| Crystal | Symmetry | System | experimental value | Theory | Remark | EA [eV] |
|---|---|---|---|---|---|---|
| In2SeS | P-3m1, #164 | two-dimensional structure, 3 layers thick | - | revPBE+D3(BJ) | doubtful | 4.5 |
| wurtzite InP | P63mc | (10-10) surface, 3.6 Å film | InP (cubic, F-43m): electron affinity = 4.4 eV | DFT (r2SCAN) | - | 3.4 |